According to r2SCAN shifted to the HSE06 gap, Ba3SeO6 in R-3, #148 has a RI at 589 nm (polarization ⊥ c) of 1.96 and a n (E ∥ c, λ = 589 nm) of 1.95.
At the DFT-r2SCAN level, the Mg-Ni-Ga compound MgNi2Ga2 in P4/mbm, #127 shows a CIELAB lightness L* of 80, a CIELAB a* of -3, a color parameter b* of 12 and a C* (CIELAB color) of 12.
At the DFT-r2SCAN level, AgHg2AlS4 in I-42m shows a bandgap pressure coefficient αP of 42.4 meV/GPa, a calculated bandgap volume deformation potential αV of -2.69 eV, a calculated change in the smallest direct energy gap per unit volumetric strain of -2.47 eV and a B of 63.4 GPa.
According to DFT-r2SCAN, Zr13Rh2 in P-1 has a Zr 4d contribution to N(EF) in states per eV per Zr atom of 1.00 and a Rh 4d contribution to N(EF) in states per eV per Rh atom of 0.37.
At the r2SCAN+U level, Na3TbMo2O6 in C2/m shows an electron band mass of 0.45 mₑ.
At the DFT-r2SCAN level, the potassium rhodium iridium sulfide K4RhIr3S8 in R-3m, #166 shows an energy separation between the two highest valence bands of 0.19 eV.
According to DFT-r2SCAN, the Zr-V compound ZrV2 in P6_3/mmc, #194 has a bulk resistivity times mean free path along the axis where the product is largest of 17.7 ×10⁻¹⁶ Ω m² and a transport spin polarization Pt of 26 %.
At the DFT-r2SCAN level, the Ba-Pd-Au-Al compound Ba2PdAuAl4 in Amm2, #38 shows an aluminum 3p occupation number per atom of 2.5 and a mean energy of the filled aluminum 3p states measured from the Fermi level of -2.65 eV.